compound	symmetry	system	method	remark	result
yttrium tantalum oxide (Y4Ta2O11)	P-1	-	PBEsol	doubtful: the cell isn't fully relaxed	computed lowest direct band-gap energy E_dir 3.893 eV
intermetallic Ir2AgZn5	I4/mmm	uniaxially strained by +0.5% along [100]	LDA	-	D(E) averaged from about 0.2 eV below to about 0.2 eV above EF 0.403 states/eV per atom
Xe	P6_3/mmc	-	HSE06+D3	-	average volume per atom 72.0 A^3/atom
C2F3N	P2_1/c	pressurized to 1.5 GPa	MACE-MPA-0+D3(BJ) (machine-learned potential)	-	average volume per atom 12.8 A^3/atom